Simulation summary

compound  symmetry  case  theory  remark  result
ZrC5H5Br3  P-1  holes  HSE06 + SOC  -  600 K Seebeck coefficient when doped to 1e+18 carriers per cubic centimeter 682 μV K⁻¹; 600 K Seebeck coefficient when doped to 1e+19 carriers per cubic centimeter 484 μV K⁻¹; 600 K Seebeck coefficient when doped to 1e+20 carriers per cubic centimeter 288 μV K⁻¹; 600 K Seebeck coefficient when doped to 1e+21 carriers per cubic centimeter 100 μV K⁻¹
orthorhombic perovskite strontium stannate  Pnma, no. 62  electrons in the conduction band  r2SCAN + SOC  -  600 K Seebeck coefficient when doped to 1e+18 carriers per cubic centimeter -453 μV K⁻¹; 600 K Seebeck coefficient when doped to 1e+19 carriers per cubic centimeter -259 μV K⁻¹; 600 K Seebeck coefficient when doped to 1e+20 carriers per cubic centimeter -97 μV K⁻¹
YAB (YAB)  -  electrons in the conduction band  r2SCAN + SOC  -  600 K Seebeck coefficient when doped to 1e+18 carriers per cubic centimeter -772 μV K⁻¹; 600 K Seebeck coefficient when doped to 1e+19 carriers per cubic centimeter -574 μV K⁻¹; 600 K Seebeck coefficient when doped to 1e+20 carriers per cubic centimeter -375 μV K⁻¹; 600 K Seebeck coefficient when doped to 1e+21 carriers per cubic centimeter -174 μV K⁻¹
CuIrSiS4  Imma  holes  r2SCAN + SOC  The undoped crystal's own electrons and holes change the coefficient by 10 μV/K or more up to 10¹⁸ per cm³ at 900 K, and the second set's often at heavier doping and lower temperature too. Those values hang on the gap, and on giving electrons and holes the same relaxation time. r2SCAN usually makes a gap too narrow. HSE06 gives these bands a gap of 2.05 eV  600 K Seebeck coefficient when doped to 1e+18 carriers per cubic centimeter 778 μV K⁻¹; 600 K Seebeck coefficient when doped to 1e+19 carriers per cubic centimeter 579 μV K⁻¹; 600 K Seebeck coefficient when doped to 1e+20 carriers per cubic centimeter 381 μV K⁻¹; 600 K Seebeck coefficient when doped to 1e+21 carriers per cubic centimeter 187 μV K⁻¹
half-Heusler ScAuSn  -  holes in the valence band  HSE06 + SOC  -  600 K Seebeck coefficient when doped to 1e+18 carriers per cubic centimeter -21 μV K⁻¹; 600 K Seebeck coefficient when doped to 1e+19 carriers per cubic centimeter 55 μV K⁻¹; 600 K Seebeck coefficient when doped to 1e+20 carriers per cubic centimeter 162 μV K⁻¹; 600 K Seebeck coefficient when doped to 1e+21 carriers per cubic centimeter 53 μV K⁻¹
monoclinic YScO₂Se  P2₁/m, no. 11  holes in the valence band  r2SCAN + SOC  -  600 K Seebeck coefficient when doped to 1e+18 carriers per cubic centimeter 645 μV K⁻¹; 600 K Seebeck coefficient when doped to 1e+19 carriers per cubic centimeter 447 μV K⁻¹; 600 K Seebeck coefficient when doped to 1e+20 carriers per cubic centimeter 253 μV K⁻¹; 600 K Seebeck coefficient when doped to 1e+21 carriers per cubic centimeter 80 μV K⁻¹
monoclinic Ba₄Mg(CN₂)₄F₂  P2₁/c, no. 14  holes in the valence band  HSE06 + SOC  -  600 K Seebeck coefficient when doped to 1e+18 carriers per cubic centimeter 701 μV K⁻¹; 600 K Seebeck coefficient when doped to 1e+19 carriers per cubic centimeter 503 μV K⁻¹; 600 K Seebeck coefficient when doped to 1e+20 carriers per cubic centimeter 307 μV K⁻¹; 600 K Seebeck coefficient when doped to 1e+21 carriers per cubic centimeter 118 μV K⁻¹
orthorhombic calcium metaborate  Pbcn, no. 60  holes in the valence band  r2SCAN + SOC  -  600 K Seebeck coefficient when doped to 1e+18 carriers per cubic centimeter 771 μV K⁻¹; 600 K Seebeck coefficient when doped to 1e+19 carriers per cubic centimeter 573 μV K⁻¹; 600 K Seebeck coefficient when doped to 1e+20 carriers per cubic centimeter 375 μV K⁻¹; 600 K Seebeck coefficient when doped to 1e+21 carriers per cubic centimeter 187 μV K⁻¹
triclinic BaAg₂TiSe₃S  P1, no. 1  electrons in the conduction band  HSE06 + SOC  -  600 K Seebeck coefficient when doped to 1e+18 carriers per cubic centimeter -700 μV K⁻¹; 600 K Seebeck coefficient when doped to 1e+19 carriers per cubic centimeter -502 μV K⁻¹; 600 K Seebeck coefficient when doped to 1e+20 carriers per cubic centimeter -308 μV K⁻¹; 600 K Seebeck coefficient when doped to 1e+21 carriers per cubic centimeter -142 μV K⁻¹
monoclinic CsNb(PO₄)₂  C2/m, no. 12  holes in the valence band  r2SCAN + SOC  The holes are so heavy that they may hop rather than move in bands, which the calculation assumes  600 K Seebeck coefficient when doped to 1e+18 carriers per cubic centimeter 781 μV K⁻¹; 600 K Seebeck coefficient when doped to 1e+19 carriers per cubic centimeter 583 μV K⁻¹; 600 K Seebeck coefficient when doped to 1e+20 carriers per cubic centimeter 385 μV K⁻¹; 600 K Seebeck coefficient when doped to 1e+21 carriers per cubic centimeter 189 μV K⁻¹
trigonal Ba₃Ge₆O₉N₄  P3, no. 143  holes in the valence band  r2SCAN + SOC  The holes are so heavy that they may hop rather than move in bands, which the calculation assumes  600 K Seebeck coefficient when doped to 1e+18 carriers per cubic centimeter 792 μV K⁻¹; 600 K Seebeck coefficient when doped to 1e+19 carriers per cubic centimeter 594 μV K⁻¹; 600 K Seebeck coefficient when doped to 1e+20 carriers per cubic centimeter 395 μV K⁻¹; 600 K Seebeck coefficient when doped to 1e+21 carriers per cubic centimeter 192 μV K⁻¹
tetragonal Y₂Ti₂O₅Se₂  I4/mmm, no. 139  holes in the valence band  r2SCAN + SOC  The undoped crystal's own electrons and holes change the coefficient by 10 μV/K or more up to 10¹⁹ per cm³ at 600 K and up to 10²⁰ at 900 K, and the second set's often at heavier doping and lower temperature too. Those values, of which some even have their sign reversed, hang on the gap, and on giving electrons and holes the same relaxation time. r2SCAN usually makes a gap too narrow. HSE06 gives these bands a gap of 1.13 eV  600 K Seebeck coefficient when doped to 1e+18 carriers per cubic centimeter 57 μV K⁻¹; 600 K Seebeck coefficient when doped to 1e+19 carriers per cubic centimeter 312 μV K⁻¹; 600 K Seebeck coefficient when doped to 1e+20 carriers per cubic centimeter 181 μV K⁻¹; 600 K Seebeck coefficient when doped to 1e+21 carriers per cubic centimeter 109 μV K⁻¹